Computed values

When an O atom (bonded to 1 In, 1 Ga and 1 Zn; 3.24 Å from the defect) at an O vacancy (charge +2; the missing O was bonded to 1 In and 2 Zn; nearest metals In at 2.2 Å, Zn at 2.4 Å, Zn at 2.5 Å, Ga at 2.7 Å and Ga at 2.8 Å) in InGaZnO4 with an amorphous structure is calculated with LAK on r2SCAN geometries (remark: such values missed their lab check; a learned potential made the glass), the ¹⁷O quadrupolar coupling constant C_Q is 4.54 MHz.